Compound; Space group; Case; Functional; Remark; Distance from Zr to P (the 4 nearest P) [Å]; Stretching force constant between Zr and P (the 4 nearest P) [eV/Å²]
zinc blende AlP; No. 216; Zr at the Al position, charge +1; GGA-PBEsol; from a small supercell, whose images affect the defect strongly; 2.50; 8.8